hydroxylated (101) surface of α-cristobalite SiO2, 4.9 OH nm⁻², all single silanols, reaction O-Hf(NEtMe)3* → O-HfH(NEtMe)2* + MeN=CHMe (β-hydride elimination; following O-H* + Hf(NEtMe)4 → O-Hf(NEtMe)3* + HNEtMe; the grafted Hf is bonded to one O and one OH of the surface), 1.63 nm² simulation cell by ωB97M-V//r2SCAN+rVV10 (remark: not checked against measurements; the saddle may be that of another motion) -> Ea 1.68 eV, energy barrier of the reverse surface reaction, from adsorbed products 0.42 eV, ΔE‡_overall, largest rise from any state to a subsequent one, desorption step included 2.24 eV
polar orthorhombic (Pca21) Hf0.5Zr0.5O2 with uncompensated vacancies on 3.12% of the O sites, stress-free, one quasi-random Hf16Zr16O62 cell by LDA (remark: not checked against measurements) -> lattice parameter a 5.195 Å, lattice constant b 4.998 Å, c-axis lattice constant 4.992 Å
the gas-phase ion-pair formation e⁻ + CClBr2 → CClBr⁺ + Br⁻ + e⁻ by CCSD(T)//ωB97X-D3(BJ) (remark: not checked against measurements) -> thermochemical reaction threshold ΔE(0 K) 7.93 eV
gas-phase reaction MoOF4 + cyclo[NHSiH2NHSiH2] → Mo(cyclo[NSiH2NHSiH2])(OH)F4, second reactant: a molecular model of a silazane ring of two Si; surface modeled: silicon nitride by ωB97X-D3(BJ) (remark: a structure keeps a stray imaginary mode) -> length of the reacting H–N bond in the second reactant 1.00 Å, Mayer bond order of the second reactant's reacting hydrogen–nitrogen bond 0.96
amorphous porous organosilicate (SiCOH) with a 2:3 molar ratio of methyl groups to silicon (Si27C18O45H54 structural model), one Cl2 molecule, at the limiting aperture of a single model cell, centered 3.03 Å from the closest atom of the undeformed glass, with a nearest contact of 2.64 Å from diffusant Cl to network H by r2SCAN+rVV10 (remark: not checked against measurements; the glass is a bond-switching model; for the intact gas, which may also react with the glass; a lower path may be missing) -> overall permeation barrier along the optimal minimum-energy path (MEP) through the glass, referenced to the isolated gas species -0.31 eV, diffusion activation energy ED (maximum along the most favourable pathway through the glass, measured from the most stable site) 0.12 eV, permeation-barrier zero-point correction ΔE_ZPE 0.01 eV
c-Si, pair made of Cl at an interstitial site and a monovacancy, total magnetic moment 0 μB for q = +1 and 1 μB for q = 0 by r²SCAN (remark: may be a broken-symmetry spin state; such energies were too low in their lab check) -> classical (Franck-Condon) emission energy for radiative electron capture at charge +1 0.22 eV, vertical photoionization energy for electron emission from charge state 0 0.42 eV, vertical PL energy, valence band hole captured by the defect at q = 0 0.36 eV, optical ionization energy (vertical) for hole detrapping from charge +1 0.56 eV
HfPtAl (P-62m), r2SCAN structure by LAK + Boltzmann transport with a constant mean free path (remark: the same calculation in r2SCAN missed its lab check; so anisotropic that a polycrystal's value can lie far from the mean) -> apparent Hall density at T = 295 K based on the magnitude of the average RH 1.28 ×10²² cm⁻³, 295 K Hall mobility per nm of MFP 3.08 cm2/V·s
hydroxylated ZrO2 (monoclinic) (-111), 4.5 bridging OH/nm^2, reaction O-H* + MoO2Cl2 → O-MoO2Cl* + HCl (first ligand exchange), 1.33 nm² simulation cell by transition-state theory on RPBE//r2SCAN+rVV10 (remark: r2SCAN+rVV10 missed its lab check on barriers) -> lg(k/s⁻¹), adsorbed state → TS, at 100 °C 11.8, lg(k/s⁻¹), adsorbed state → TS, at 200 °C 12.0, lg(k/s⁻¹), adsorbed state → TS, at 300 °C 12.1, lg(k/s⁻¹), adsorbed state → TS, at 400 °C 12.2
gas-phase reaction MoMeF5 → MoF5 + Me by a collision-limit estimate on CCSD(T)//PBE0-D3(BJ) (remark: not checked against measurements) -> log₁₀ of the upper-bound high-pressure-limit rate coefficient in s⁻¹ at 200 °C 6.9, log₁₀ of the upper-bound high-pressure-limit rate coefficient in s⁻¹ at 300 °C 9.0, log₁₀ of the upper-bound high-pressure-limit rate coefficient in s⁻¹ at 400 °C 10.4
cubic CoSi2 (Fm-3m, No. 225), cubic fluorite phase, [210] tensile loading, zero lateral and shear stresses by r²SCAN (remark: past the first instability in r2SCAN) -> spacing of the Si-Si neighbours stretched most by the load at 27.5% strain in tension 3.426 Å, spacing of the Si-Si neighbours stretched most by the load at 30% strain in tension 3.485 Å, spacing of the Si-Si neighbours stretched most by the load at 32.5% strain in tension 3.543 Å, spacing of the Si-Si neighbours stretched most by the load at 35% strain in tension 3.600 Å, spacing of the Si-Si neighbours stretched most by the load at 37.5% strain in tension 3.654 Å, spacing of the Si-Si neighbours stretched most by the load at 40% strain in tension 3.708 Å
second transition state in the aqueous cleavage of the Zn-O bond of Zn(OH)(H2O)2-OZn(OH)(H2O)2 (a cluster model of an oxide of In, Ga, Zn or Sn, such as IGZO or ITO) by acetic acid, 3 further explicit waters, etchant at 1 mol/L, a path on which the metal first binds the new group; at this point: Zn-O breaks by ωB97M-V/SMD//B3LYP-D4 -> Wiberg bond order (WBO) of the zinc–oxygen bond to the leaving group 0.04, IAO net charge q(Zn) of the central atom 1.55 e, q_IAO(leaving O) -1.09 e
amorphous InGaZnO4 (cooled at 3 K/ps), O atom (neighbours Ga at 1.99 Å (which has 5 O), Zn at 2.00 Å (4 O), In at 2.27 Å (6 O), In at 2.44 Å (6 O); H at 2.19 Å; 2.2 Å from the defect) at interstitial H (charge 0; as H on metal; nearest metals Zn at 1.7 Å, Ga at 2.2 Å, Ga at 2.7 Å, In at 2.9 Å and Zn at 3.2 Å) by r²SCAN (remark: a learned potential made the glass; this form is never the stable one in HSE06) -> s-orbital spin population in the atom's PAW sphere 0.008 electrons, p-projected spin density integrated over the atomic PAW sphere 0.190 electrons
bare Ru(0001), reaction HfCl4 → HfCl3* + Cl* at a full inhibitor layer of pivalic acid (bound by tBuCOOH → C5H9O2* + ½ H2; 3.8 per nm²), 1.57 nm² cell by r2SCAN+rVV10 -> partial charge of the reacting Hf atom at the transition state from Bader analysis 2.28 e, partial charge of the reacting Cl atom at the transition state from Bader analysis -0.50 e
gaseous SnHEt⁻, doublet, anion of: ethylhydridotin by ωB97X-D3(BJ) -> zero point energy (ZPE) 1.869 eV
bare (0001) face of beta-Si3N4, C atom (bonded to H and 2 C, and to Si of the surface; one of 2 alike) of intact adsorbed pyridine, areal coverage of 0.67 per square nanometer by r2SCAN+rVV10 (remark: the surface is metastable, as it has a lower form) -> length of the C–H bond 1.09 Å, shortest C–C bond length 1.51 Å, largest bonded C–C distance 1.57 Å, C–Si(surf) bond length 1.86 Å, perpendicular height above the outermost heavy atom of the adsorbate-free substrate 1.1 Å
hexagonal SiC (P63mc, No. 186), slip by 1/3[-1100] on the (0001) plane, 4H, glide-set plane, in-plane biaxial tension, ε = +2% by r²SCAN -> slip vector magnitude 1.812 Å
gas-phase dissociative ionization e⁻ + BMe2(iPr) → BMe(iPr)⁺ + CH3 + 2 e⁻ by PBE0-D3(BJ)//ωB97X-D3(BJ) (remark: not checked against measurements) -> thermochemical reaction threshold ΔE(0 K) 10.17 eV
tetragonal IrLaP (I41md, No. 109), cell and coordinates from the r²SCAN meta-GGA by r2SCAN + SOC + Boltzmann transport with a constant relaxation time (remark: the same calculation in r2SCAN missed its lab check on Hall coefficients for a constant mean free path; a component's sign depends on the scattering that is assumed) -> low-field ordinary Hall constant at 295 K for a field applied along the a direction (positive if hole-like) 2.56 ×10⁻¹⁰ m³/C, low-field ordinary Hall coeff. (295 K, B ∥ c, n-type negative) -0.866 ×10⁻¹⁰ m³/C, direction-averaged initial slope dρ_H/dB of the ordinary Hall resistivity at 295 K (negative if electron-like) 1.42 ×10⁻¹⁰ m³/C
Pca2₁ Hf0.5Zr0.5O2 with 12.5% Gd on cation sites, compensated by vacancies on 3.12% of O sites, (111) film, in-plane biaxial strain 0%, a single quasi-random Hf14Zr14Gd4O62 configuration by r2SCAN+rVV10 (remark: not checked against measurements) -> ⟨ε^S⟩, static relative permittivity 24.3, εzz^S (static, z along the film normal) 23.9, mean electronic dielectric constant 4.76, static k value along the long a-axis at fixed strain 20.7, εb at fixed strain (static) 24.5, polar-axis (c) static dielectric constant, strain-clamped 27.6
reaction of NH3 with Si2H6 in water to give SiH3(NH2) and SiH4, 1 M in pure H2O, no dissociation, no explicit solvent waters by PBE0-D3(BJ)/SMD//B3LYP-D4 (remark: checked against only a few measurements) -> ΔG_rxn at 25 °C -25.7 kJ/mol
wurtzite AlN with In on 16.7% of the cation sites and Gd on 16.7% of the cation sites, stress-free, one quasi-random Al32In8Gd8N48 cell, single domain by HSE06 (remark: the same calculation in r2SCAN+rVV10 missed its lab check) -> piezoelectric coefficient d33 8.4 pm/V, piezoelectric coefficient d31 -3.8 pm/V, piezoelectric coefficient d15 -5.0 pm/V, substrate-clamped piezoelectric response d33,f along c 5.40 pm/V
TiN(111), with a full layer of O in the places of the next N, and H on one O in three, C atom (bonded to H and 2 C) of intact adsorbed hexafluoroacetylacetone (enol), coverage 1.08 per nm² by r2SCAN ΔSCF on r2SCAN+rVV10 geometries (remark: not checked against measurements; an idealized termination; a bond of the surface opens) -> core-level C 1s binding-energy shift (relative to C bonded to H and 2 C in gaseous Hhfac, after adding the adsorbate-free surface's work function) -3.49 eV, initial-state part of the C 1s shift (relative to C bonded to H and 2 C in gaseous Hhfac, after adding the adsorbate-free surface's work function) -1.59 eV, final-state (screening) part of the C 1s shift (relative to C bonded to H and 2 C in gaseous Hhfac, after adding the adsorbate-free surface's work function) -1.90 eV
bare Co(0001), reaction MoO2Cl2 → MoOCl2* + O* at a full inhibitor layer of (dimethylamino)trimethylsilane (bound by SiMe3(NMe2) → SiC5H14N* + ½ H2; 2.0 per nm²), less one molecule per cell,, 1.47 nm² cell by r2SCAN+rVV10 (remark: not checked against measurements) -> apparent activation energy relative to the separated reactants -2.33 eV, energy barrier with respect to the adsorbed state 0.50 eV, inhibitor-induced shift in transition-state energy (inhibited minus uninhibited surface, each at its best site) -0.33 eV, reaction energy from the separated reactants to the adsorbed products -2.34 eV
the gas-phase dissociative electron attachment e⁻ + CClBr2I → CBr2I⁻ + Cl by r2SCAN-D4//ωB97X-D3(BJ) (remark: not checked against measurements) -> thermochemical reaction threshold ΔE(0 K) 0.36 eV
Sr–Cd pair (neutral atoms, isolated), lowest-lying state found, measured from the free-atom dissociation limit by scalar-relativistic MP2 (remark: not checked against measurements) -> pair potential V(r) at r = 1 Å 213.6 eV, pair potential V(r) at r = 1.1 Å 138.7 eV, pair potential V(r) at r = 1.2 Å 92.64 eV, pair potential V(r) at r = 1.3 Å 63.14 eV, pair potential V(r) at r = 1.4 Å 43.75 eV, pair potential V(r) at r = 1.5 Å 30.81 eV
reaction NH* + O* → OH* + N* on Si-terminated MnP-type RhSi(011) (axes b < a < c) by harmonic transition-state theory on RPBE//rev-vdW-DF2 -> log10 of the reverse reaction rate per site in s⁻¹ at unit coverages and 300 °C 7.3
freestanding Ga2O3 membrane with (100) faces and 6 cation layers, taken from the β polymorph (C2/m), indexed on a 12.2 × 3.0 × 5.8 Å cell, 2×1 cell, with 2 × (O replaced by NH) on each face per 35 Å² cell by r2SCAN+rVV10 (remark: not checked against measurements) -> average bond distance in metal layer 1 counting inward from the surface (mean of top and bottom) 1.940 Å, average bond distance in metal layer 2 counting inward from the surface (mean of top and bottom) 1.929 Å, average bond distance in metal layer 3 counting inward from the surface (mean of top and bottom) 1.931 Å
hydrogenated amorphous silicon carbonitride (SiCN:H) with 21% H (modelled as Si46N32C26H28), one Ar atom by r2SCAN+rVV10 (remark: not checked against measurements; the glass is a bond-switching model) -> overall permeation barrier along the optimal minimum-energy path (MEP) through the glass, referenced to the isolated gas species (5-cell median) 2.67 eV, E_top − E_gas for permeation, ZPE included (highest point of the easiest path through the glass above the free-gas level, 5-cell median) 2.70 eV, median diffusion barrier over 5 cells (highest point on the lowest-barrier path through the glass, relative to the lowest-energy site) 2.57 eV, ZPE-corrected diffusion barrier (highest point on the lowest-barrier path through the glass, relative to the most stable site, median of 5 cells) 2.58 eV
uncovered (110) face of molybdenum, Cl atom (bonded to 3 Mo of the surface; one of 2 alike) of reacted SOCl2 (split into S (on Mo), O (on Mo) and 2 × Cl (on Mo)), areal coverage of 0.89 per square nanometer by RPBE ΔSCF on r2SCAN+rVV10 geometries (remark: other products may be lower) -> chlorine 2p3/2 electron binding energy below the Fermi level after calibration against a single experimental peak 199.38 eV
hydrogenated amorphous silicon carbonitride (SiCN:H) with 39% H (modelled as Si36N22C28H54), reaction Si-H + H2O → Si-OH + H2 of one molecule with one Si-H bond, at one 1.49 Å bond picked as typical, with the attacked Si bonded to 1 H and 3 C, and the leaving H to 1 Si by PBE0-D3(BJ) on r2SCAN+rVV10 geometries (remark: not checked against measurements; the glass is a bond-switching model) -> energy of the unreacted molecule adjacent to the bond vs. the isolated molecule and guest-free glass -0.32 eV
surface reaction H2O(ads) + Cl(ads) → HCl(ads) + OH(ads) on Cu(111) by RPBE//rev-vdW-DF2 (remark: not checked against measurements) -> surface reaction energy ΔE, each adsorbate in its own cell 1.07 eV
(312) twin boundary in θ-CuAl2 by r²SCAN (remark: may include another fault beside the boundary) -> closest Al-Al approach 2.64 Å, minimum Al-Cu distance 2.43 Å, closest Cu-Cu approach 2.39 Å